[r²SCAN] BaGa4Sn12 (No. 204): mean atomic volume = 27.7 Å^3/atom
[r²SCAN] MoPd3Pt3 (No. 176): resistivity × MFP, worst axis = 22.1 ×10⁻¹⁶ Ω m²
[r2SCAN+U] Cs2PuCl6 (No. 225): net magnetic moment μ = 0.44 μB per atom
[r2SCAN+rVV10] Na3Tl2TaSe6 (C2/m): intraband plasma frequency = 1.97 eV, root mean square (RMS) electron velocity on the Fermi surface = 5.14 ×10⁵ m/s, ρλ = 68.5 ×10⁻¹⁶ Ω m², lowest plasma frequency ω_p = 0.30 eV, max. plasma freq. = 2.48 eV, resistivity–mean free path product along the best axis = 43.5 ×10⁻¹⁶ Ω m²
[r²SCAN] Co5Pt4 (No. 139): resistivity × MFP, worst axis = 12.4 ×10⁻¹⁶ Ω m², charge-current spin polarization P_j = 61 %
[r²SCAN] TiPtSi (No. 216): mean atomic volume = 16.8 Å^3/atom
[r²SCAN] HfTa3Co2 (Fmm2): Fermi-level DOS including spin-orbit effects = 0.85 per eV per atom, atomization energy per atom with SOC = 6.48 eV per atom
[r²SCAN] LaTaSi3 (No. 194): resistivity × MFP, worst axis = 25.0 ×10⁻¹⁶ Ω m²
[r2SCAN+rVV10 shifted to the HSE06 gap] Rb2YScSe4 (P2/m): n(589 nm, E ⊥ ab) = 2.37, refractive index along the a axis at 589 nm = 2.56, index of refraction along b at a wavelength of 589 nm = 2.56
[r²SCAN] Y3Cu8Zn3 (Immm): imaginary part of the dielectric constant due to interband transitions at 0.5 eV = 119, imaginary part of the dielectric constant due to interband transitions at 0.75 eV = 70, imaginary part of the dielectric constant due to interband transitions at 1 eV = 47, imaginary part of the dielectric constant due to interband transitions at 1.25 eV = 33, imaginary part of the dielectric constant due to interband transitions at 1.5 eV = 22, imaginary part of the dielectric constant due to interband transitions at 2 eV = 13
[r²SCAN] Cu3Rh3S8 (No. 166): abs. cross section per particle volume (small sphere in water, 400–700 nm) = 13 μm²/μm³, abs. cross section per particle volume (small sphere in water, 700–1350 nm) = 6.6 μm²/μm³
[r2SCAN + SOC] UTeO5 (No. 57): spin-orbit-induced spin splitting in the valence band = 0.00 meV, valence-band spin-splitting constant = 0.00 eV Å, spin-orbit-induced spin splitting in the conduction band = 0.00 meV, linear spin-splitting coefficient of the conduction band = 0.00 eV Å
[r2SCAN+rVV10] ScAgBi2 (No. 129): occupation n_6p per Bi atom = 3.6, E_F-referenced center of mass of the occupied Bi 6p partial DOS = -3.09 eV
[r²SCAN] Zr6CuSe2 (No. 189): ε′(633 nm) = 1.1, dielectric loss factor ε″ at 633 nm wavelength = 23
[r2SCAN+rVV10] TlFeSe2 (No. 12): m_e* = 2.60 mₑ
[r²SCAN] Ca3Zn3Ga2 (No. 63): occupation n_3d per Zn atom = 10, E_F-referenced center of mass of the occupied Zn 3d partial DOS = -7.35 eV, occupation n_4s per Ga atom = 1.6, E_F-referenced center of mass of the occupied Ga 4s partial DOS = -6.17 eV, occupation n_4p per Ga atom = 3.5, E_F-referenced center of mass of the occupied Ga 4p partial DOS = -2.02 eV
[r²SCAN] EuAuIn (No. 62): maximum spin moment within an atomic sphere = 6.84 μ_B, E(best non-AM order) − E(best AM order) = -11 meV per magnetic atom
[r²SCAN] La6Ir3P (No. 11): resistivity × MFP, worst axis = 64.2 ×10⁻¹⁶ Ω m²
[r²SCAN] LaRh3As (No. 107): CIE 1976 lightness = 78, CIELAB a* (+ red, − green) = -1, CIE b* = 2, chroma (C*_ab) = 2
[r²SCAN] AgZn2In2 (No. 15): occupation n_5p per In atom = 2.5, E_F-referenced center of mass of the occupied In 5p partial DOS = -3.23 eV
[r²SCAN] CaIrZnSn (No. 38): C44 = 27.2 GPa, C55 = 32.2 GPa, C66 = 61.8 GPa
[r²SCAN] TmRuGa3 (No. 221): occupation n_4p per Ga atom = 2.0, E_F-referenced center of mass of the occupied Ga 4p partial DOS = -3.37 eV
[r2SCAN+rVV10] Na3TaSeS3 (R3m): effective mass of holes in the a–b plane = 9.2 mₑ, m_h* (∥ c) = 12 mₑ
[r2SCAN+rVV10] AgScSnSe3 (No. 62): electron DOS mass m_de = 2.1 mₑ, conduction-band effective DOS at 300 K = 7.5e+19 per cm³, energy separation to the next conduction band = 0.00 eV, effective mass of a hole (m*_h) = 1.1 mₑ, density of states effective mass of holes = 2.0 mₑ, effective density of states at the valence band edge at 300 K = 7.2e+19 per cm³